r²SCAN predicts that Ta6Ru7 (R-3m) has an E_f of -0.19 eV per atom. BEEF-vdW predicts that a freestanding sheet of TaSn2SSe5 (Cm) (1-layer) (remark: doubtful: it includes the strain energy of another functional's geometry) has an E_f of -0.42 eV per atom. GGA-PBEsol gives MnCo5 (Amm2) (remark: doubtful) an E_f of 0.03 eV per atom. GGA-PBEsol predicts that Sc8C2BiPb3 (Amm2) (remark: doubtful: it relaxed to a cell whose proportions differ from the given one's by over 8%) has an E_f of -0.71 eV per atom.